First-principles data

compound & symmetry & theory & remark & Pugh ratio (K/G) & longitudinal sound velocity [km/s] & shear wave velocity [km/s] & mean sound velocity vm [km/s] & Debye temperature [K] & theoretical minimum κL [W/mK] \\
\hline
Mn2Fe4GeSi & R-3m, No. 166 & r²SCAN & metallic, and in good metals electrons carry most of the heat & 1.83 & 5.68 & 3.19 & 3.55 & 467 & 1.3 \\